Q: What does RPBE give for a single titanium adatom at an A-type step, with its square microfacet, on Rh(111) (remark: the same calculation in r2SCAN+rVV10 missed its lab check on metal adatoms)?
A: The step-foot adsorption energy, E_ads = E(slab+atom) − E(slab) − E(atom) is -6.717 eV.

Q: What does rev-vdW-DF2 give for the transition state for diffusion of N into the Si/Ti-terminated C54-TiSi2(131) surface (axes a < b < c, the most weakly bound atom of an adsorbed layer of 9.5 N atoms/nm² (7 per cell), with the others left on the surface, between its most stable site on the surface and that up to 2.15 Å deep) (remark: the layer reconstructs the surface, and other reconstructions may be lower)?
A: The perpendicular height of nitrogen measured from the outermost atoms of the clean surface is -0.80 Å, the distance between N and the closest Si atom is 1.79 Å, the distance between N and the closest Ti atom is 2.04 Å, the d(N–N) to the nearest other atom of the adlayer is 2.69 Å and the Bader charge on N is -2.16 e.

Q: What does HSE06 give for polar orthorhombic (Pca21) Hf0.5Zr0.5O2 with Sc on 6.25% of the cation sites and Cl on 3.12% of the anion sites (stress-free, one quasi-random Hf15Zr15Sc2O62Cl2 cell, single domain, axis 1 the long one and 3 along the polarization as counted from fluorite) (remark: not checked against measurements)?
A: The e33 piezoelectric coefficient is -1.78 C/m², the e31 piezoelectric coefficient is -2.27 C/m², the e32 piezoelectric coefficient is -1.80 C/m², the e15 piezoelectric coefficient is -0.43 C/m² and the e24 piezoelectric coefficient is 0.51 C/m².

Q: What does rev-vdW-DF2 give for Nb in place of one Al atom 5.7 Å below the Al-terminated NiAl(100) surface?
A: The perpendicular height of niobium measured from the outermost atoms of the clean surface is -5.69 Å, the off-site displacement of Nb is 0.04 Å, the distance between Nb and the closest Ni atom is 2.53 Å, the distance between Nb and the closest Al atom is 2.90 Å, the Bader charge on Nb is 0.96 e and the Δr_max (host atoms) is 0.09 Å.

Q: What does r2SCAN on r2SCAN+rVV10 geometries give for a surface Si atom (bonded to H and 3 N; 0.2 Å below the adsorbate-free surface's top heavy atom) beside reacted SiH3(NMe2) (split into C2H8NSi (on N and Si) and H (on Si)) on bare β-Si3N4(0001) (coverage 0.67 per nm²) (remark: the surface is metastable, as it has a lower form; other products may be lower)?
A: The Si Bader charge (ground state) is 2.96 e and the Q_Bader of Si (final state, incl. core-hole charge) is 2.68 e.

Q: What does DD-r2SCAN give for a substitutional gold impurity at the aluminum site (Au_Al) in w-AlN (total magnetic moment 2 μB for q = +2 and 3 μB for q = +1)?
A: The configuration coordinate displacement ΔQ for the +2/+1 transition is 3.36 amu^½ Å and the largest atomic displacement between the +2 and +1 charge states is 0.26 Å.

Q: What does ωB97M-V/SMD//B3LYP-D4 give for Zn-O bond breaking in Zn(OH)(H₂O)₂-OIn(OH)₂(H₂O) by aqueous oxalic acid, (COOH)2, as a cluster model of an oxide of In, Ga, Zn or Sn (IGZO, ITO and the like) (3 added explicit waters, c(etchant) = 1 mol/L, via initial addition of the new group to the metal) (remark: this method missed its lab check; the metal has fewer neighbors than in many solids, so may react far more easily than its film; the metal may hold too few waters; ωB97M-V's barriers on metals are below measured ones; forms with a further bridge, which can be much lower, were left out)?
A: The gas-phase electronic energy component of the Gibbs free energy of activation at 25 °C is 30.5 kJ mol⁻¹, the continuum solvation contribution to the Gibbs energy of activation at 25 °C is 18.2 kJ mol⁻¹, the ΔZPVE term in ΔG‡ (25 °C) is -12.0 kJ mol⁻¹, the ΔH‡_thermal (25 °C, excl. ZPE) is 3.1 kJ mol⁻¹ and the entropy correction (-TΔS) to the Gibbs activation energy at 25 °C is -8.1 kJ mol⁻¹.

Q: What does ωB97M-V/C-PCM//B3LYP-D4 give for H₃O⁺-mediated W–O bond hydrolysis in WO₂(OH)–OWO₂OH (WO₃ cluster model) in aqueous solution (microsolvated by 4 additional H2O, c(etchant) = 1 mol/L, bond hydrolysis) (remark: this method missed its lab check; the vibrations don't confirm a saddle; the metal has fewer neighbors than in many solids, so may react far more easily than its film; the metal may hold too few waters; ωB97M-V's barriers on metals are below measured ones; forms with a further bridge, which can be much lower, were left out)?
A: The ΔG‡(25 °C, largest rise from reactants or any earlier minimum) is 50.8 kJ mol⁻¹ and the lg(k/s⁻¹) per bond from Eyring theory at 25 °C and c(etchant) = 1 mol/L is 3.9.

Task: estimate the r2SCAN+rVV10 result for one triplet O2 molecule in glassy Ta₂O₅ (at one cell's bottleneck, in a ring of 6 Ta and 6 O atoms, centred 1.72 Å from the nearest atom of the undisturbed glass, closest contact O to O 2.51 Å, at the transition state) (remark: a learned potential made the glass; the search can miss sites where the gas takes an electron or reacts).
Answer: atoms-in-molecules (AIM) net molecular charge -0.11 e, proportion of the isolated molecule's spin that remains localised on it 0.95, intramolecular bond length 1.229 Å, maximum host-atom displacement 0.85 Å and host strain energy 0.39 eV

Q: What does HSE06 give for a substitutional osmium impurity at the gallium site (Os_Ga) in ZnGaInO₄ in P2/m (Ga and Zn ordered in rows, charge 0, spin 3/2, about Cs symmetry, nucleus: Ga with 5 O at 1.92 to 2.00 Å, 3.19 Å from the atom with the most spin) (remark: the isotropic part lacks core polarization)?
A: The Fermi contact term for ⁶⁹Ga is -17.7 MHz and the Ga-69 dipolar hyperfine constant A_dip (A∥ = A_iso + 2A_dip) is 0.33 MHz.

Task: estimate the PBEsol at r2SCAN's lattice result for a nitrogen–hydrogen defect pair (N_C–Hᵢ) in zincblende SiC (3C, charge state 0, point group C2v).
Answer: ⟨d(H–Si)⟩ over 2 Si neighbors of the defect H 1.724 Å and ⟨d(N–Si)⟩ over 2 Si neighbors of the defect N 1.859 Å

Q: What does r²SCAN give for diffusion of the pair of substitutional Mg and a vacancy on Si sites along the coincidence interface of tetragonal MoSi2(110) with Ti-terminated TiN(111) (near-coincidence 4:9 cell, rotated through 0.1°, TiN layer under 0.9% and 0.6% in-plane strain) (remark: this method missed its lab check; an idealized interface; may be too low, as the bulk's cell is small)?
A: The point-defect segregation energy from bulk MoSi₂ (negative if exothermic) is -1.56 eV.